Calculated properties

Tl2LaLuS4 (C2/m) / MACE-MPA-0 (machine-learned potential) / volume 28 Å³ per atom
ordered Ge1.5Sn1.5N4 (Imm2) / HSE06@PBE / calculated smallest direct gap 1.251 eV